At the r2SCAN meta-GGA level, an isolated Cu solute atom in rock-salt VN (Fm-3m) (remark: it replaces V) shows a dissolution energy at saturation of 2.17 eV and a ΔV on adding the solute of -0.4 Å³ per solute atom. According to r2SCAN with HSE06 band edges, a Si antisite on the N site (Si_N) in BaSi7N10 (Pc) (at (0.22, 0.16, 0.34), Wyckoff 2a) (remark: further charges may be stable) has a number of unpaired electrons in the +3 charge state of 0.00, a number of unpaired electrons in the +2 charge state of 1, a number of unpaired electrons in the +1 charge state of 0.00, a number of unpaired electrons in the 0 charge state of 1 and a number of unpaired electrons in the -1 charge state of 0.00.